When Y7ScO12 in Pm is calculated with MACE-MPA-0 (machine-learned potential) (remark: doubtful: the cell and its end members may not have kept one structure), the excess enthalpy over a mechanical mixture of Pnma Sc2O3 and Pnma Y2O3 is 21.71 meV/atom.